compound, space group, system, theory, remark, result
InP, "F-43m, #216", "interstitial O at the P core of the 30° Shockley partial, Burgers vector 1/6⟨112⟩, line along ⟨110⟩, glide plane (111), core structure: glide set, with its core atoms paired along the line, one defect per 16.7 Å of line", r²SCAN, this method missed its lab check in Si, "binding energy to the dislocation (positive if they attract, Fermi level 0.49 eV above the valence band) 0.88 eV; binding energy to the dislocation (positive if they attract, Fermi level 0.99 eV above the valence band) 1.29 eV"
Si, "Fd-3m, #227", "Ti on Si's site at the perfect screw dislocation, Burgers vector 1/2⟨110⟩, line along ⟨110⟩, core structure: glide set, reconstructed with a double period, one defect per 15.4 Å of line", HSE06 on r²SCAN geometries, the same calculation in r2SCAN missed its lab check, "binding energy to the dislocation (positive if they attract, Fermi level 0.22 eV above the valence band) 1.33 eV; binding energy to the dislocation (positive if they attract, Fermi level 0.95 eV above the valence band) 1.44 eV"
GaAs, "F-43m, #216", "Te on As's site at the Ga core of the Lomer edge dislocation, Burgers vector 1/2⟨110⟩, line along ⟨110⟩, glide plane (001), core structure: 5/7 ring, one defect per 16.0 Å of line", r²SCAN, "this method missed its lab check in Si; includes the potential of a charged line, which depends on the cell; the crystal between the cell's cores is strongly sheared", "binding energy to the dislocation (positive if they attract, Fermi level 0.24 eV above the valence band) 0.82 eV; binding energy to the dislocation (positive if they attract, Fermi level 0.37 eV above the valence band) 0.82 eV"
GaN, "P6₃mc, #186", "interstitial Li at the perfect basal screw dislocation, Burgers vector 1/3⟨11-20⟩, line along ⟨11-20⟩, core structure: shuffle set, in the middle of a six-membered ring, one defect per 12.7 Å of line", HSE06 on r²SCAN geometries, the same calculation in r2SCAN missed its lab check in Si, "binding energy to the dislocation (positive if they attract, Fermi level 0.16 eV above the valence band) 0.18 eV; binding energy to the dislocation (positive if they attract, Fermi level 2.98 eV above the valence band) 1.47 eV"